grain-boundary F in bcc W, S3 (111)[1$\bar{1}$0] symmetric tilt boundary (one segregated atom for every 0.70 nm² of boundary) was studied in RPBE (remark: the same calculation in r2SCAN missed its lab check), where its segregation energy from a substitutional site in bulk W (negative if bound) (most stable site) equals -2.60 eV.